Simulation summary

Crystal & Case & Theory & Remark & ΔE$_{ads}$ before reaction (negative if bound) [eV] & Reaction energy after desorption of the gaseous product, relative to the separated reactants [eV] & E$_{rxn}$ with the gaseous product still adsorbed, relative to the separated reactants [eV] & Desorption energy of the gaseous product [eV] \\
\hline
H-terminated Si(001)-(2×1) stepped surface whose SB step edges are rebonded & reaction Si2H6(g) + H* → Si2H5* + H2(g) (exchange with a surface group; the molecule's Si atom gives one of its own H atoms to the leaving group, and takes the surface's) at a surface Si atom that is rebonded to a step, 4.73 nm² surface cell & ωB97M-V//r²SCAN+rVV10 with a CCSD(T) cluster correction & not checked against measurements & -0.51 & -0.34 & -0.42 & 0.08 \\